DFT results

We ran r²SCAN on Ba3ZnSb2O9 in P-3m1 (at 300 K) and found that its phonon thermal conductivity is 3.9 W m-1 K-1, its lattice contribution to thermal conductivity in the isotopically pure limit is 3.9 W m-1 K-1, its lattice thermal conductivity at a grain size of 100 nm is 2.9 W m-1 K-1, its phonon thermal diffusivity D_ph is 1.5 mm²/s, its volumetric heat capacity at constant volume is 2.50 MJ/(m³ K) and its heat-capacity-weighted phonon–phonon linewidth in per cent of frequency is 2.4. When Ni3TeO6 in R3 (at 300 K) is calculated with r2SCAN+U, the phonon frequency below which 50% of the heat is carried for a grain size of 100 nm is 102 cm-1 and the phonon frequency below which 90% of the heat is carried for a grain size of 100 nm is 189 cm-1.